Calculated properties

formula & symmetry & method & energy of formation [eV per atom] \\
\hline
RbCu2F5 & Pmc21 & r²SCAN & -2.08 \\